First-principles data

Q: What does GGA-PBEsol give for rhombohedral CoPtGe$_2$Si$_2$ (R-3m) (keeping the CoNiGe$_2$Si$_2$ lattice)?
A: The nearest-neighbor distance averaged over all atoms is 2.286 Å and the Pt-site bond length averaged over the 8 nearest neighbours is 2.460 Å.

Task: estimate the GGA-PBE result for orthorhombic PbCdSTe (Pmmn).
Answer: volume per atom 28 A^3/atom